Calculations on the (110) surface of Rb2NaCoF6 in Immm (ending in half a plane of Rb over F) with r2SCAN+U yield an out-of-plane displacement of outer rubidium atoms (positive away from the slab centre) of -0.22 angstrom.

Calculations on a (111)-oriented surface of tetragonal IrGa3 in P42/mnm (terminated by a half layer of Ga, with Ga beneath, from the bulk band edges) with r2SCAN yield an electron affinity of 4.4 eV.

Calculations on a (100)-oriented surface of cubic MgTiCo4 in F-43m (Mg-terminated, with 2 Co beneath) with r2SCAN yield a work function Φ of 3.6 eV.

With r2SCAN with HSE06 band edges, we obtain for the point defect Va(Ca) in monoclinic SrCa3Hf4O12 in Pm (Wyckoff site 1b, x = 0.5, y = 0.5, z = 0.41) a spectral width of the emission at T = 300 K (e⁻ capture, initial q = -1) of 0.69 eV.

With r2SCAN+rVV10 with HSE06 band edges, we obtain for the point defect I(S) in molybdenite (moly disulfide) in P63/mmc a ZPL position for hole capture by a center of charge 0 of 1.04 eV, a lattice reorganization energy λ (h⁺ capture, initial q = 0) of 0.05 eV, a peak photon energy emitted if hole capture by the 0 charge state is radiative of 0.99 eV and a photoluminescence linewidth at 300 K for recombination of a valence-band hole with the defect in charge state 0 of 0.12 eV.

Calculations on the (100) surface of Zr3ZnIn2 in P4/mmm (ending in half a plane of ZnIn2 over 3 Zr) with r2SCAN yield a work function Φ of 3.9 eV.

Calculations on the (110) surface of half-Heusler ScNiSb in F-43m (ending in ScNiSb over ScNiSb) with r2SCAN yield an out-of-plane displacement of outer scandium atoms (positive away from the slab centre) of -0.09 angstrom, an out-of-plane displacement of outer nickel atoms (positive away from the slab centre) of -0.19 angstrom and an out-of-plane displacement of outer antimony atoms (positive away from the slab centre) of 0.12 angstrom.

Calculations on a (31-1)-oriented surface of monoclinic Ca2ScTaN4 in P2/m (Ca2ScTaN4-terminated, with Ca2ScTaN4 beneath, from the bulk band edges) with HSE06 yield an electron affinity of 2.5 eV.

With r2SCAN, we obtain for Mg on Si's site next to interstitial O in 4H-SiC in P63mc a donor level (+1/0) above E_v of 0.08 eV, an acceptor level (0/-1) above E_v of 0.65 eV and a double acceptor level (-1/-2) above E_v of 2.01 eV.

Calculations on a (001)-oriented surface of tetragonal La8SnBi5 in I-4 (terminated by 2 La, with 2 Bi beneath) with r2SCAN+rVV10 yield a work function Φ of 2.7 eV.

Calculations on a (100)-oriented surface of monoclinic BaSnO2 in P21/c (O-terminated, with Sn and O beneath) with r2SCAN yield a specific surface energy of 0.5 J m⁻².

Calculations on a dilute solid solution of tin in tetragonal diplatinum silicide in I4/mmm with r2SCAN (remark: it replaces Si) yield a heat of solution ΔH_sol at the solubility limit of 0.74 eV and a volume change of 11.3 Å³ per solute atom.

Calculations on the (001) surface of Sc4MgRh5 in P4/mmm (ending in Mg over Rh and, on the other side, ending in Rh over Sc) with r2SCAN yield a mean specific surface energy of 1.72 J m⁻² and an isotropic part of the mean tensile surface stress of 0.1 N/m.

Calculations on the point defect Si(As) in orthorhombic arsenic anhydride (Wyckoff 4a, (x, y, z) = (0.12, 0.03, 0.28), μ_i fixed by the compound's decomposition products) with r2SCAN with HSE06 band edges (remark: further charges may be stable) yield a formation energy with the Fermi level at midgap of 1.55 eV.

Calculations on the point defect Be(Ga) in hexagonal gallium mononitride with HSE06 yield a total magnetic moment in charge state 0 of 1 Bohr magnetons and a total magnetic moment in charge state -1 of 0 Bohr magnetons.

Calculations on the point defect O(i) in triclinic Sr3Ga4O9 in P-1 (growth conditions most conducive to defect formation) with r2SCAN with HSE06 band edges (remark: further charges may be stable) yield a formation energy at the VBM for charge state +2 of 0.61 eV, a formation energy at the VBM for charge state +1 of 0.59 eV, a formation energy at the VBM for charge state 0 of 1.73 eV, a formation energy at the VBM for charge state -1 of 4.38 eV and a formation energy at the VBM for charge state -2 of 6.97 eV.